Task: estimate the r2SCAN+rVV10 result for the etch step (*O)3Si(NH2) + HCl(g) → (*O)2SiCl(NH2) + *OH (HCl breaking the Si-O back bond) on α-cristobalite SiO2(101) surface with 4.9 NH2 groups per nm² (cell area 1.63 nm²) (remark: the surface is metastable, as it has a lower form).
Answer: interatomic distance between the newly bonded Si and Cl atoms in the product 2.07 Å and interatomic distance between the newly bonded O and H atoms in the product 0.97 Å